## V2TiZr2N5 (space group R3m), under uniaxial strain of -0.75% in the [0001] direction
DFT (r2SCAN) results
average strain perpendicular to the loading direction: 0.263 %

## Ti4NiGaN2 (space group P-6m2), under uniaxial strain of -1.5% in the [1-100] direction
DFT (r2SCAN) results
average strain perpendicular to the loading direction: 0.435 %

## HfPtS3Te (space group P3m1), under uniaxial strain of +1.5% in the [0001] direction
r²SCAN+rVV10 results
average strain perpendicular to the loading direction: -0.110 %

## ordered InP0.8Sb0.2 (space group I-4m2), under uniaxial strain of +1.5% in the [001] direction
DFT (r2SCAN) results
average strain perpendicular to the loading direction: -0.513 %

## PtSSe (space group P3m1), under uniaxial strain of +0.5% in the [11-20] direction
r²SCAN+D3(BJ) results
average strain perpendicular to the loading direction: -0.262 %

## ordered Hf0.75Ti0.25Se1.25Te0.75 (space group P3m1), under uniaxial strain of +1.6% in the [1-100] direction
r²SCAN+D3(BJ) results
average strain perpendicular to the loading direction: -0.297 %

## ordered GeTe0.5Se0.5 (space group P4/mmm), under uniaxial strain of +0.5% in the [110] direction
r²SCAN+rVV10 results
average strain perpendicular to the loading direction: 0.005 %

## C11b Ti2Pd, under uniaxial strain of +1.5% in the [001] direction
DFT (r2SCAN) results
average strain perpendicular to the loading direction: -0.579 %

## ordered Mg0.5Zn0.5O (space group P3m1), under uniaxial strain of +3% in the [11-20] direction
DFT (r2SCAN) results
average strain perpendicular to the loading direction: -1.163 %

## BaCu2S2 (space group I4/mmm), -1.5% uniaxial strain along [110]
DFT (r2SCAN) results
average strain perpendicular to the loading direction: 0.547 %

## HfNbPtS6 (space group P3m1), under uniaxial strain of +1% in the [11-20] direction
r²SCAN+D3(BJ) results
average strain perpendicular to the loading direction: -0.257 %

## SrTa4O11 (space group P6322), under uniaxial strain of +1% in the [1-100] direction
DFT (r2SCAN) results
average strain perpendicular to the loading direction: -0.446 %